| Formula | Symmetry | Case | Method | Remark | Result |
|---|---|---|---|---|---|
| a single W adatom on Pd(100) | - | - | DFT-PBEsol | the same calculation in r2SCAN+rVV10 missed its lab check on metal adatoms; the adatom is metastable, as it's lower once it enters or rearranges the surface | adsorption energy from the free atom (negative if bound) -7.767 eV |
| gas-phase dissociative electron attachment e⁻ + TeMe(NiPr2) → Te(NiPr2)⁻ + CH3 | - | - | PBE0-D3(BJ)//ωB97X-D3(BJ) | not checked against measurements | thermochemical threshold energy at 0 K 0.57 eV |
| reaction Ru(CO)4* → Ru(CO)3* + CO* on Ru/Si-terminated CsCl-type RuSi(110) precovered with 16.5 Ru per nm² | - | 0.97 nm² cell | rev-vdW-DF2 | this method missed its lab check on clean surfaces' barriers; the program warned about an electronic state; the clean surface's value is doubtful | energy of the transition state less that on the clean surface, both relative to the gas -2.38 eV |
| a-In–Ga–Zn–O with cation ratio In:Ga:Zn = 3:2:1 | - | 13 O atoms (those within 4 Å of the defect) at interstitial H (charge -1; as H on metal; nearest metals In at 1.8 Å, In at 1.9 Å, Zn at 3.0 Å, In at 3.2 Å and Ga at 3.2 Å) | DFT (r2SCAN) | not checked against measurements; a learned potential made the glass; usually not the lowest form at this charge; includes a lasting rearrangement of the glass; without the cell's charged background, about 0.2 eV higher per unit of positive charge | mean initial-state O 1s binding-energy shift (relative to the same atoms without the defect) -0.06 eV |
| a-In–Ga–Zn–O with cation ratio In:Ga:Zn = 2:3:1 | - | O atom (bonded to 2 In and 1 Ga; to 2 In, 1 Ga and 1 Zn without the defect; 2.96 Å from the defect) at an O vacancy (charge 0; the missing O was bonded to 3 In and 1 Ga; nearest metals In at 1.7 Å, In at 2.3 Å, Ga at 2.5 Å, Ga at 2.8 Å and In at 2.8 Å) | LAK on r²SCAN geometries | such values missed their lab check; a learned potential made the glass; the sign means little, as η is near 1 | quadrupole coupling C_Q of ¹⁷O -3.41 MHz |
| adsorbate-free Cu (100) facet | - | As atom (bonded to 3 H, and to Cu of the surface) of intact adsorbed AsH3, coverage 0.99 per nm² | r²SCAN on r²SCAN+rVV10 geometries | - | Bader charge of As (ground state) 0.73 e; Bader charge of As (with the core hole, counting its charge) 0.46 e; adsorbate's gain of Bader electrons with the core hole (which overstates the charge transfer) 0.68 |
| an N vacancy near the interface of HfO2 on GaN(0001) | - | 3.5 Å into the GaN from interface 2, the N face, (000-1), of GaN against HfO2, at a site bonded to 4 Ga | TASK | one site in one model; the same calculation in HSE06 missed its lab check | transition level above valence band of GaN (+3/+1) 0.24 eV; transition level above valence band of GaN (+1/-1) 2.65 eV |
| GaN(0001) with its top Ga layer fully capped by OH and H<sub>2</sub>O in a 3:1 ratio | - | surface O atom (bonded to 2 H and Ga; donating 2 H bonds to O; level with the adsorbate-free surface's top heavy atom; one of 2 alike) beside the adsorbed product of the step O-H* + ZnEt2 → O-ZnEt* + C2H6, coverage 0.95 per nm² | HSE06 ΔSCF on r²SCAN+rVV10 geometries | its lab check passed, but had no case like this; the slab has an unscreened polarization field; the surface is metastable, as it has a lower form; the slab's own field lowers the top's lines by roughly 0.2 eV against the substrate's; the product may have lower forms | core-level O 1s binding energy (from the vacuum level of the adsorbate-free surface, calibrated to one measured line) 538.25 eV |
| conversion of one W(CO)<sub>6</sub>(g) with 6 H<sub>2</sub>O(g) to W(s), releasing 6 CO<sub>2</sub>(g) and 6 H<sub>2</sub>(g) | - | - | r²SCAN+rVV10//rev-vdW-DF2 | this method missed its lab check, putting depositions too far uphill | electronic reaction energy 0.61 eV; reaction free energy with each gas at 1 bar (200 °C) -2.69 eV; reaction free energy with each gas at 1 bar (300 °C) -3.16 eV; reaction free energy with each gas at 1 bar (400 °C) -3.65 eV |
| cleavage of the Ge–Si bond by aqueous NH<sub>2</sub>O⁻ in the GeH(OH)<sub>2</sub>-SiH<sub>3</sub> cluster model of SiGe | - | 3 further explicit waters, etchant at 1 mol/L, associative path | ωB97M-V/C-PCM//B3LYP-D4 | this method missed its lab check; the change with temperature is unreliable; ωB97M-V's barriers for Ge and SiGe are far above those from measured etch rates | log10 of the Eyring rate per bond in s⁻¹ (80 °C, 1 mol/L of etchant) 0.9 |
| Ru(0001), with a full layer of H in fcc hollows | - | surface Ru atom (bonded to 2 H and 9 Ru; level with the adsorbate-free surface's top heavy atom; one of 3 alike) beside reacted Mo(NtBu)2(NMe2)2 (turned into C12H31MoN4 (with H from the slab, with no bond to the surface)), coverage 0.63 per nm² | r²SCAN ΔSCF on r²SCAN+rVV10 geometries | its lab check passed, but had no case like this; other products may be lower | core-level Ru 3d5/2 binding energy (from the Fermi level, calibrated to one measured line) 279.71 eV; core-level Ru 3d5/2 binding-energy shift (relative to the substrate's own line) -0.29 eV; initial-state part of the Ru 3d5/2 shift (relative to the substrate's own line) -0.22 eV; final-state (screening) part of the Ru 3d5/2 shift (relative to the substrate's own line) -0.07 eV |
| H<sub>2</sub>O on acac-precovered Mo(110) (2.3 acac/nm²) | - | 1.75 nm² cell, acac: acetylacetonate | RPBE//rev-vdW-DF2 | the same calculation in rev-vdW-DF2 missed its lab check on clean surfaces; the layer has a lower arrangement that the search missed; the clean surface's cell may differ in width | change in adsorption energy from the clean surface (positive if weaker) 0.00 eV |
| B3 AlAs | - | O–vacancy complex (O<sub>As</sub>–V<sub>Al</sub>), charge -2, atom: Al with 1 O at 1.91 Å and 3 As at 2.48 to 2.52 Å, 1.9 Å from the defect | DFT (r2SCAN) | - | Bader charge of Al (ground state) 2.09 e; change in the Bader charge of Al (from the perfect crystal) 0.10 e |
| c-AsB | - | Li substituting for B (Li<sub>B</sub>), with the pure elements as reservoirs | r²SCAN with HSE06 band edges | not checked against measurements | formation energy with Fermi level in mid gap 1.96 eV; most stable charge with Fermi level in mid gap -1 e |
| adsorbate-free Ta (110) facet | - | O atom (bonded to C, and to 2 Ta of the surface) of intact adsorbed hexafluoroacetylacetone (enol), coverage 0.81 per nm² | r²SCAN ΔSCF on r²SCAN+rVV10 geometries | its lab check passed, but had no case like this | core-level O 1s binding energy (from the Fermi level, calibrated to one measured line) 531.91 eV |
| added In atom in a-SiCN:H (H content 21 at.%) | - | Fermi level at mid-gap | PBEsol on r²SCAN geometries | not checked against measurements; the glass is a bond-switching model; the cell was lower at charge 0, which isn't counted; the guest binds to a flaw of the glass in some cells | most stable charge state 1 e |
| fluorinated m-HfO<sub>2</sub>(-111) holding 18.3 F/nm², after 4.6/nm² exchanges of O for 2 F | - | one impact of a neutral 50 eV Ar atom, incident along the normal, aimed at a point 0.1 Å from the highest Hf atom, on a line that passes 1.35 Å from F 1.2 Å above the top and 1.67 Å from F 1.0 Å above the top, slab at 0 K | r²SCAN molecular dynamics | not checked against measurements; a longer run might end differently; one trajectory, not a mean | number of the slab's bonds left broken (between the atoms that remain, after relaxing) 6; number of new bonds in the slab (between the atoms that remain, after relaxing) 11 |
| short-circuited Pt/o-Hf<sub>0.5</sub>Zr<sub>0.5</sub>O<sub>2</sub>/Pt heterostructure (polar Pca2_1 phase, all layers (111)-oriented) | - | 6 cation planes thick, ordered alloy, fcc Pt strained to fit the film, abrupt single-domain model, polarization counted from cubic fluorite, with 1/2 H added for each outermost cation at its top interface, polarized away from the top interface | HSE06 band edges on the r²SCAN+rVV10 line-up | this method missed its lab check | electron barrier (interface that the polarization points away from) 2.50 eV; electron barrier (interface that the polarization points toward) 2.75 eV; hole barrier (interface that the polarization points away from) 3.23 eV; hole barrier (interface that the polarization points toward) 2.98 eV |
| an extra Ta atom in amorphous Si3N4 | - | mean over cells' lowest sites | DD-PBE0 on r²SCAN geometries | not checked against measurements; a learned potential made the glass; the guest binds to a flaw of the glass in some cells | transition level above valence band (+4/+3) 0.81 eV; transition level above valence band (+3/+2) 1.47 eV; transition level above valence band (+2/+1) 2.00 eV |
| bixbyite In2O3 | Ia-3 | Bi on In's site, charge +1, spin 1/2, on the In site with 6 O at a mean 2.19 Å, about C2 symmetry, nucleus: O with 1 Bi at 2.17 Å and 3 In at 2.21 to 2.26 Å, 2.17 Å from the atom with the most spin, mean of 2 alike | DD-PBE0 on HSE06 geometries | - | isotropic ¹⁷O hyperfine coupling a -63.4 MHz; axial ¹⁷O hyperfine coupling b (A∥ = a + 2b) -23.0 MHz; quadrupole coupling eQVzz/h of ¹⁷O -2.88 MHz; net spin on the atom (in its Voronoi cell) 0.135 electrons |
| the gas-phase protolysis RuHCl(CO)3 + H2 → RuH2(CO)3 + HCl | - | - | collision-limit rate theory on PBE0-D3(BJ)//ωB97X-D3(BJ) | the same calculation in ωB97M-V missed its lab check on rates; no saddle was found, and the real rate may be far lower | log10 of an upper bound on the rate constant in cm³ molecule⁻¹ s⁻¹ (100 °C, high-pressure limit) -18.8; log10 of an upper bound on the rate constant in cm³ molecule⁻¹ s⁻¹ (200 °C, high-pressure limit) -16.5; log10 of an upper bound on the rate constant in cm³ molecule⁻¹ s⁻¹ (300 °C, high-pressure limit) -14.9; log10 of an upper bound on the rate constant in cm³ molecule⁻¹ s⁻¹ (400 °C, high-pressure limit) -13.9 |
| SZn | P6<sub>3</sub>mc | cleavage fracture on (0001) planes, wurtzite structure, cut between atomic planes 2.34 Å apart, with Zn outermost on one side and S on the other | DFT (r2SCAN) | on a k-mesh that may miss the band edges | theoretical band gap (at a rigid opening of 1.05 Å) 0.60 eV; theoretical band gap (at a rigid opening of 1.4 Å) 0.00 eV; theoretical band gap (at a rigid opening of 1.9 Å) 0.00 eV; theoretical band gap (at a rigid opening of 2.6 Å) 0.00 eV; theoretical band gap (at a rigid opening of 3.6 Å) 0.00 eV |
| bare GaP (110) surface | - | reaction GaCl3(g) → GaCl2* + Cl* (dissociative adsorption; GaCl2 goes to the P atom and Cl to the Ga atom) at two bonded surface atoms (bare Ga and bare P), 1.25 nm² cell | rev-vdW-DF2//r²SCAN+rVV10 | r2SCAN+rVV10 missed its lab check on barriers | activation barrier (from the adsorbed state) 0.75 eV; transition-state energy (relative to the separated reactants) -1.51 eV; reverse barrier 0.18 eV; overall barrier (largest rise from any state to a later one) 0.75 eV |
| adsorbate-free θ-phase TaN(0001) with Ta as the top layer | - | ordered monolayer of the amine C10H6F17N (R-NH2 → RNH2*, R = 1H,1H,2H,2H-perfluorodecyl), 3.36 molecules per nm², 1 per cell | rev-vdW-DF2 | not checked against measurements | work function of the uncoated surface 5.26 eV |